Calculated properties

BaNiF4 [Cmc21]; r2SCAN+U and HSE06; static dielectric constant: 9.9
Zn2Al2S5 [P21, No. 4]; r2SCAN; static dielectric constant: 7.6
SrV2F6 [P-31m, No. 162]; r2SCAN+U and HSE06; static dielectric constant: 5.2
TlFeSe2 [C2/m, No. 12]; r2SCAN+rVV10 and HSE06; static dielectric constant: 21.1
Mg6CdZnO8 [P4/mmm]; r2SCAN; static dielectric constant: 14.3
SrPdF4 [I4/mcm, No. 140]; r2SCAN; static dielectric constant: 5.8
SrZnF4 [Cmc21, No. 36]; r2SCAN; static dielectric constant: 10.9
InSbSe3 [Cmc21, No. 36]; r2SCAN and r2SCAN+rVV10; static dielectric constant: 27.7
Te2SeO7 [Pmn21]; r2SCAN and r2SCAN+rVV10; static dielectric constant: 14.1
PdCrGeO6 [P42nm]; r2SCAN and PBEsol+U; static dielectric constant: 25.3
strontium chloride phosphate [P63/m, No. 176]; r2SCAN; static dielectric constant: 9.5
ScCrN2 [R-3m, No. 166]; r2SCAN and HSE06; static dielectric constant: 21.8
wesselsite (strontium copper tetrasilicate); r2SCAN and HSE06; static dielectric constant: 5.7
wurtzite magnesium telluride; r2SCAN and r2SCAN+rVV10; static dielectric constant: 7.2 [measured: static permittivity = 6.1 (β, wurtzite)]
B3AsO6 [C2, No. 5]; r2SCAN; static dielectric constant: 14.4
K2Ca(SO4)2·H2O [P21/m]; r2SCAN; static dielectric constant: 6.3
BaAsSe3 [P21/c, No. 14]; r2SCAN and r2SCAN+rVV10; static dielectric constant: 10.2
SrCaCr2O8 [I-4m2]; r2SCAN; static dielectric constant: 8.1
Na2CuP4O12 [C2/c]; r2SCAN and HSE06; static dielectric constant: 6.1
P2TeS6 [R3, No. 146]; r2SCAN and r2SCAN+rVV10; static dielectric constant: 23.1
Zn2VO(PO4)2 [I4cm, No. 108]; r2SCAN+U and HSE06; static dielectric constant: 7.1
Cu2MgF8 [P21/c]; r2SCAN; static dielectric constant: 5.1
VP4 [C2/c]; r2SCAN and PBEsol+U; static dielectric constant: 20.2
magnesium tin nitride [I-42d, No. 122]; r2SCAN; static dielectric constant: 9.6